Formula & Symmetry & Method & Index of refraction for a-polarized light (589 nm) & RI at 589 nm (along b) & Refractive index at 589 nm for light polarized along c \\
\hline
MnFe(PO4)2 & Pmc21 & r²SCAN+U shifted to the HSE06 gap & 1.96 & 1.89 & 1.98 \\